## HfMo6Ta5 (Immm, orthorhombic), (0 0 1) surface, 6.8 Å film
PBEsol results
work function Φ: 4.81 eV

## Pb6SSe5 (P-62m, hexagonal)
MACE-MPA-0 (machine-learned potential) results
cell volume per atom: 30.0 Å³ per atom

## HgZnSeTe (P3m1)
SevenNet-0 (machine-learned potential) results
frequency of the lowest Γ-point optical mode (negative values denote imaginary frequencies): 19.90 1/cm

## Ru3Si2V (P4/mmm, tetragonal)
PBEsol results
cell volume per atom: 12.6 Å³ per atom

## KLaO6Ti2 (P4/mmm, tetragonal), substitutional Hf impurity at the Ti site, 1 in 8
PET-OMat-S+D3(BJ) (machine-learned potential) results
ΔE_sub: -1.11 eV

## AtHfN (Pmmn, orthorhombic)
HSE06+D3 results
effective mass of electrons: 0.39 m0

## Cu4STe2 (P21/m, monoclinic), neutral vacant Cu site (site 2 of 3), 28-atom cell, from the pure elements
r2SCAN+SOC results
remark: doubtful: it includes the strain energy of another functional's geometry
energy of formation: 0.46 eV

## In3Mg2S8Ti (R-3m, rhombohedral), neutral vacant S site (next to 3 In and 1 Mg), 28-atom cell, from the pure elements
PBEsol results
energy of formation: 2.43 eV

## Ga6SSeTe4 (Cm, monoclinic)
HSE06+D3(BJ) results
calculated min. direct gap: 1.682 eV
directionally averaged hole effective mass (harmonic mean): 0.469 m0

## CdMg2O4Zn (I-42m, tetragonal), (1 0 0) surface, 7.1 Å film
HSE06 results
ionization potential: 6.83 eV

## Cs2STe2Zn2 (C2/m, monoclinic)
HSE06 results
formation energy per atom: -0.97 eV atom⁻¹

## Co4Ir3 (R-3m, rhombohedral)
SevenNet-l3i5 (machine-learned potential) results
formation energy per atom: 0.01 eV atom⁻¹

## Ag12AlMg3 (P4/mmm, tetragonal)
v2-sregTM results
N(E) within ~0.4 eV of EF: 0.304 states/eV per atom

## Mo7W5 (P2/m, monoclinic), neutral vacant Mo site (site 3 of 4), 24-atom cell
PBEsol results
N(E) within ~0.4 eV of EF: 0.571 states/eV per atom

## BiGa4In, (11-20)-oriented slab, about 7 Å thick
N12 results
remark: doubtful
N(E) within ~0.2 eV of EF: 0.416 states/eV per atom

## Ga2MoNb2 (P4/mbm, tetragonal), (1 0 0) surface, 13.5 Å film
MVS results
calculated energy band gap: 0.00 eV

## AlMoNTi (P-3m1, trigonal), substitutional Cl impurity at the N site (next to 6 Mo), 1 in 8
r²SCAN results
lattice constant a: 2.966 angstrom
length of lattice vector c: 14.04 angstrom
average distance from the dopant site to its 6 nearest neighbors: 2.463 angstrom
relative change in mean atomic volume: 4.155 %

## Ca4F4STe (Cmmm, orthorhombic)
r²SCAN results
B0: 65 GPa

## AuV5 (Cmmm, orthorhombic), (1 0 0) surface, 4.4 Å film
WC results
work function Φ: 4.23 eV

## Ca2GaAl2 (C2/m)
r²SCAN results
shortest interatomic distance d_min: 2.641 angstrom

## Ag11NiSn4 (Pmm2, orthorhombic), substitutional In impurity at the Ag site (site 1 of 7), 1 in 22
HSE06 results
ΔE_sub: 0.22 eV

## Sr2PdAuIn4 (Amm2), (010) surface, 11.4 Å film
BEEF-vdW results
remark: doubtful: it includes the strain energy of another functional's geometry
surface energy per unit area: 0.73 J m-2

## As4GeS3Y8 (R-3m, rhombohedral), neutral As antisite on the S site, 32-atom cell, from the pure elements
PET-OMat-S (machine-learned potential) results
energy of formation: 1.10 eV

## Au3Mg2Ti (P4/mmm, tetragonal), (1 0 1) surface, 12.1 Å film
LDA results
work function Φ: 3.76 eV

## AlCoMnTa (F-43m, cubic)
r²SCAN results
cell volume per atom: 12.8 Å³ per atom

## VW (P4/nmm, tetragonal), (1 1 0) surface, 8.7 Å film
PBEsol results
surface energy per unit area: 3.19 J m-2

## Y2ScRh3 (P4/mmm)
PBEsol results
formation energy per atom: -0.85 eV atom⁻¹

## Mg8In (I4/mmm), neutral B interstitial, 27-atom cell, Mg-rich
r2SCAN+SOC results
remark: doubtful: it includes the strain energy of another functional's geometry
energy of formation: 1.00 eV

## Ag4BiSb (F-43m), neutral N interstitial, 24-atom cell
optB88-vdW results
N(E) within ~0.4 eV of EF: 0.351 states/eV per atom

## O3SiV (C2/c, monoclinic), (0 0 1) surface, 5.0 Å film
r2SCAN+D3(BJ)-ATM results
remark: not the ground state; doubtful: it includes the strain energy of another functional's geometry
surface energy per unit area: 1.59 J m-2

## CaCoGa4 (Pmma, orthorhombic), (0 0 1) surface, 13.5 Å film
SG4 results
remark: doubtful: it includes the strain energy of another functional's geometry
surface energy per unit area: 1.07 J m-2

## BrI (Cmcm, orthorhombic)
r2SCAN+D3(BJ) results
B0: 10 GPa